First-principles data

ωB97M-V//ωB97X-D3(BJ) predicts that gaseous ReO2⁻ (triplet, anion of: rhenium dioxide) (remark: the singlet is spin-contaminated, so the true gap is probably about twice this) has a singlet energy relative to the triplet (without ZPE) of 0.33 eV.
B2GP-PLYP-D3(BJ)//ωB97X-D3(BJ) predicts that gaseous NFBr⁻ (triplet, in loosely held pieces, anion of: bromofluoronitrogen) has a singlet energy relative to the triplet (without ZPE) of 0.35 eV.
PBE0-D3(BJ)//ωB97X-D3(BJ) gives gaseous Ir(PF3)⁺ (triplet, cation of: (trifluorophosphine)iridium) (remark: the singlet is spin-contaminated, so the true gap is probably about twice this) a singlet energy relative to the triplet (without ZPE) of 0.23 eV.
r²SCAN-D4//ωB97X-D3(BJ) predicts that gaseous TaCl(OEt)⁻ (triplet, anion of: chloro(ethoxo)tantalum) (remark: the singlet is spin-contaminated, so the true gap is probably about twice this; a ground state's spin is unsure) has a singlet energy relative to the triplet (without ZPE) of -0.10 eV.
ωB97M-V//ωB97X-D3(BJ) gives gaseous Nb(NtBu)(OH) (name: (tert-butylimido)(hydroxo)niobium) (remark: the singlet is spin-contaminated, so the true gap may differ much; a ground state's spin is unsure) a singlet energy relative to the triplet (without ZPE) of 0.11 eV.
PBE0-D3(BJ)//ωB97X-D3(BJ) gives gaseous PtO(OH)⁻ (triplet, anion of: hydroxooxoplatinum) (remark: the singlet is spin-contaminated, so the true gap is probably about twice this) a singlet energy relative to the triplet (without ZPE) of 0.29 eV.
B2GP-PLYP-D3(BJ)//ωB97X-D3(BJ) predicts that gaseous Ru(O)H2 (name: dihydridooxoruthenium) (remark: the singlet is spin-contaminated, so the true gap is probably about twice this) has a singlet energy relative to the triplet (without ZPE) of 0.25 eV.
PBE0-D3(BJ)//ωB97X-D3(BJ) predicts that gaseous WCl4Br⁻ (triplet, anion of: bromotetrachlorotungsten) (remark: the singlet is spin-contaminated, so the true gap is probably about twice this) has a singlet energy relative to the triplet (without ZPE) of 0.34 eV.
B2GP-PLYP-D3(BJ)//ωB97X-D3(BJ) gives gaseous Ru(dmae)2 (name: bis(2-dimethylaminoethoxo)ruthenium) (remark: the singlet is spin-contaminated, so the true gap may differ much; a ground state's spin is unsure) a singlet energy relative to the triplet (without ZPE) of 0.13 eV.
r²SCAN-D4//ωB97X-D3(BJ) gives gaseous Mo(CO)(PF3) (name: carbonyl(trifluorophosphine)molybdenum) (remark: the singlet is spin-contaminated, so the true gap may differ much; a ground state's spin is unsure) a singlet energy relative to the triplet (without ZPE) of 0.09 eV.
B2GP-PLYP-D3(BJ)//ωB97X-D3(BJ) gives gaseous ZrCpCl2⁻ (triplet, anion of: dichloro(cyclopentadienyl)zirconium) (remark: a ground state's spin is unsure) a singlet energy relative to the triplet (without ZPE) of 0.01 eV.
ωB97M-V//ωB97X-D3(BJ) gives gaseous ReBr5 (name: rhenium pentabromide) (remark: the singlet is spin-contaminated, so the true gap is probably about twice this) a singlet energy relative to the triplet (without ZPE) of 0.31 eV.